First-principles data

With ωB97M-V/SMD//B3LYP-D4 with 12 explicit outer waters and a learned potential's vibrations, we obtain for the aqueous conversion of [Bi(C2H3N3)(H2O)7]³⁺ (dodecahedral, singlet, ligand bound by 1 ring N, protonated at ring N) to [Bi(C2H3N3)(H2O)8]³⁺ (capped square antiprismatic, singlet, ligand bound by 1 ring N, protonated at ring N) (balanced by liquid water; ligand, in any protonation state: 1,2,4-triazole) (remark: not checked against measurements; unsure by about 10 kJ/mol) a standard-state Gibbs free energy change (25 °C) of 11.0 kJ/mol.
Calculations on the etch step (*O)2ZrF2 + HF(g) + H2O(g) → (*O)ZrF3···*OH + H2O(g) (HF adding across the Zr-O back bond, with H2O as the proton's relay; once the site has reacted with 1 HF; Zr in place of the reacting Si atom; the site also has a dative bond to *OH) on SiO2(101) surface in the α-cristobalite phase with a silanol number of 4.9 OH/nm² (single silanols) (supercell cross-section 1.63 nm²) with r2SCAN+rVV10 (remark: charges from the smooth valence density) yield a Bader effective charge of the reacting Zr atom at the reaction's saddle point of 2.80 e and a Bader effective charge of the reacting F atom at the reaction's saddle point of -0.76 e.
With r²SCAN, we obtain for a Ga atom (bonded to 4 O; to 5 O without the defect; 3.12 Å from the defect) at an O vacancy (charge +2; the missing O was bonded to 1 In, 1 Ga and 1 Zn; nearest metals Zn at 2.1 Å, In at 2.5 Å, Ga at 3.0 Å, Ga at 3.1 Å and Ga at 3.5 Å) in non-crystalline InGaZnO4 formed by cooling at 270 kelvin per picosecond (remark: not checked against measurements; a learned potential made the glass; without the cell's charged background, about 0.2 eV higher per unit of positive charge; with the core hole its sign may differ) a Ga 1s XPS binding energy shift (initial-state approximation) referenced to the mean of all Ga sites in the defect-free film of 0.21 eV and a defect-induced initial-state shift in the Ga 1s binding energy of the same atom of 0.78 eV.
With ωB97M-V//ωB97X-D3(BJ), we obtain for gaseous MnBr⁺ (cation of: manganese monobromide) a multiplicity of the most stable spin state of 6.
Calculations on an inhibitor layer of aniline (bound by aniline → aniline*) on HfO2 (amorphous, 6.7 surface F per nm²) (simulation cell cross-section 1.19 nm²) with r2SCAN+rVV10 (remark: this method missed its lab check on layers' densities and losses; one patch of a glass that a learned potential made; the slab has a lower form) yield a saturation uptake per unit area, until sites run out or further molecules gain over 0.5 eV less than the first of 3.3 molecules per nm².
Calculations on the reaction of Zn(C2H5)2 with CH3OH to form Zn(C2H5)(CH3O) and C2H6 in the gas phase with PW6B95-D3(BJ)//ωB97X-D3(BJ) (remark: the same calculation in ωB97M-V missed its lab check on activation energies) yield an enthalpic barrier at 298 K from infinitely separated reactants along the singlet reaction path of 62.5 kJ/mol.
Calculations on one gold atom on an unsupported 1H-MoS2 monolayer with two neighbouring columns of sulfur removed with RPBE on r2SCAN+rVV10 geometries (remark: the same calculation in r2SCAN+rVV10 missed its lab check) yield an Eb at the lowest-energy site, relative to the free atom (positive = bound) of 2.22 eV, a relative energy of the permeation transition state (reference: isolated atom) of 0.54 eV, a lowest-energy-site energy with respect to an adatom on the pristine monolayer of -1.89 eV and a transition-state energy for passing through the sheet, relative to an adatom on the pristine sheet of 0.87 eV.
Calculations on the etch step SF6(g) → 3 F (each on 1 Pt) + SF3 (near the surface, with no covalent bond to it), where the SF3 is held as a cation (SF6 breaking its S-F bond) on clean Pt(111) (1.07 nm^2 surface supercell) with transition-state theory on rev-vdW-DF2//r2SCAN+rVV10 (remark: not checked against measurements; a structure isn't fully relaxed; its electronic state is in doubt) yield a log10(rate/s⁻¹) per free site, from the gas at 1 Torr and 25 °C of -6.4, a log10(rate/s⁻¹) per free site, from the gas at 1 Torr and 250 °C of -1.6, a log10(rate/s⁻¹) per free site, from the gas at 1 Torr and 600 °C of 1.3, a common logarithm of the elementary-step rate constant in s⁻¹ at 25 °C, referenced to the adsorbed state of 1.2 and a common logarithm of the elementary-step rate constant in s⁻¹ at 250 °C, referenced to the adsorbed state of 7.0.